DFT results

We ran MACE-MPA-0 (machine-learned potential) on Fe6Mn (C2/m, #12) (ε_[010] = +2%, uniaxial) (remark: not the ground state) and found that its energy relative to the unstrained cell is 1.588 meV/atom and its uniaxial stress, positive in tension is 2.175 GPa.